Task: estimate the WC result for Ag8CuSn2 in C2/m, #12.
Answer: density of states within about 0.4 eV of the Fermi level 0.281 states/eV per atom

Task: estimate the HSE06 hybrid DFT result for a Cs_Ba center (site 1 of 2) in barium bromide in P31m, #157 (1 in 9).
Answer: calculated widest gap near the Fermi level 4.846 eV and calculated gap between filled and empty levels 0.000 eV

Q: What does r2SCAN meta-GGA give for an Ag_In center in Ta3In in Pm-3n, #223 (1 in 8)?
A: The lattice constant a is 5.287 Å, the mean distance from the doped site to its 12 nearest neighbours is 2.952 Å and the change in volume per atom is -0.619 %.

Q: What does MVS give for the (100) facet of Pd5Au in C2/m, #12 (6.8 Å film)?
A: The work function is 5.17 eV.

Q: What does r2SCAN meta-GGA give for Al3GaBP5 in Cm, #8?
A: The longitudinal speed of sound in a polycrystal is 7.974 km/s, the transverse speed of sound in a polycrystal is 4.666 km/s and the elastic Debye temperature is 582.5 K.

Q: What does SevenNet-0+D3(BJ) (machine-learned potential) give for a 2D sheet of ZrSnSSe3 in Pm, #6 (1 layer)?
A: The energy of formation is -0.83 eV per atom.

Q: What does TM give for the (010) facet of PtPd5 in C2/m, #12 (4.1 Å film) (remark: doubtful: it includes the strain energy of another functional's geometry)?
A: The surface energy is 2.22 J/m².

Task: estimate the DFT (PBEsol) result for the (110) surface of Ta3W2Ru in P4/mmm (4.5 Å film).
Answer: surface energy 3.05 J/m²

Task: estimate the HSE06 hybrid DFT result for the (100) facet of Pd8InAl2 in C2/m, #12 (12.9 Å film).
Answer: calculated band gap 0.00 eV

Q: What does optPBE-vdW give for Zr4N3 in P-1, #2?
A: The density of states within about 0.4 eV of the Fermi level is 0.390 states/eV per atom.

Task: estimate the r2SCAN meta-GGA result for a neutral Vac_Y center (site 4 of 4) in Y8C4Bi in C2/m, #12 (26-atom cell).
Answer: density of states within about 0.4 eV of the Fermi level 0.559 states/eV per atom

Q: What does PBEsol+U give for LiCrSe2 in R-3m, #166?
A: The net moment is 0.75 μB per atom.

Q: What does HSE06 hybrid DFT give for the (001) facet of rubidium pentafluoroantimonate in Cmcm, #63 (16.9 Å film)?
A: The ionization potential is 6.50 eV.

Q: What does r2SCAN meta-GGA give for a slab cut parallel to the (10-10) plane of SrMgGa4 (about 12 Å thick (on the ordered crystal's own axes), with Al for the outermost Ga)?
A: The work function is 4.22 eV.

Task: estimate the r2SCAN+D3(BJ) result for Ta substituting for V (site 2 of 2) in Mo2V2S3Se5 in Pm (1 in 4).
Answer: substitution energy -0.46 eV

Task: estimate the PET-OMat-S (machine-learned potential) result for a Lu_Y center in Y2ScAlO6 in P21/c, #14 (1 in 8).
Answer: substitution energy -0.10 eV

Task: estimate the r2SCAN meta-GGA result for the (11-20) surface of LaAgSeTe in R-3m (4.7 Å film).
Answer: electron affinity 3.17 eV

Q: What does DFT (PBEsol) give for Ba3Sr3Sn2O2 in R-3m, #166?
A: The energy of formation is -1.50 eV per atom.

Q: What does DFT (PBEsol) give for MAB phase Mo2AlB2 in Cmmm?
A: The density of states within about 0.4 eV of the Fermi level is 0.432 states/eV per atom.

Task: estimate the MS1 result for the (010) surface of GeSiN2O in Cc (8.5 Å film) (remark: doubtful: it includes the strain energy of another functional's geometry).
Answer: surface energy 1.92 J/m²

Q: What does mBEEF give for HfZr2Zn3 in P4/mmm, #123?
A: The density of states within about 0.2 eV of the Fermi level is 0.245 states/eV per atom.

Task: estimate the DFT (PBEsol) result for the (110) facet of Hf2ZrTaSi2 in Fmm2, #42 (8.9 Å film).
Answer: density of states within about 0.2 eV of the Fermi level 0.822 states/eV per atom

Task: estimate the HSE06 hybrid DFT result for a Zn_In center (site 4 of 6) in In6AlP7 in R3m, #160 (16.7% Zn).
Answer: calculated widest gap near the Fermi level 1.015 eV and calculated gap between filled and empty levels 0.000 eV

Q: What does PET-OMAD-S (machine-learned potential) give for Sr2Ag in Pnma?
A: The lowest optical phonon at the zone centre (negative if imaginary) is 38.88 cm⁻¹.